First-principles data

Q: What does DD-RSH-CAM give for an O interstitial defect (Oᵢ) in stibnite Sb₂S₃ [Pnma]?
A: The distance between O and its nearest neighbor S in the +4 charge state is 1.47 angstrom, the distance between O and its nearest neighbor S in the 0 charge state is 1.59 angstrom and the distance between O and its nearest neighbor Sb in the -2 charge state is 2.07 angstrom.